DFT results

## In2Al3BN6 (space group Cm), on the lattice of Ga2Al3BN6
r²SCAN results
mean electron effective mass: 0.34 m_e

## ZrO2 (space group Pbcn), fixed TiO2 cell
PBE results
mean electron effective mass: 1.57 m_e

## Ga6Al2TeSe7 (space group P3m1), (10-10) biaxial strain, ε_∥ = +1%, ε_⊥ = 0
r2SCAN+D3(BJ) results
mean electron effective mass: 0.49 m_e

## Sr3SiSe (space group P3m1), at 2 GPa
PBE results
mean electron effective mass: 0.32 m_e